DFT results

1. bare Mo(110) slab, surface Mo atom (bonded to 10 Mo, and to C of the adsorbate; level with the adsorbate-free surface's top heavy atom) beside intact adsorbed Pt(MeCp)Me3, coverage 0.89 per nm²: r²SCAN+rVV10 (remark: partly dissociated, with a bond stretched by over 18%) shortest bond length Mo-Mo 2.64 Å, longest bond length Mo-Mo 3.16 Å, bond length Mo-C (to the adsorbate) 2.41 Å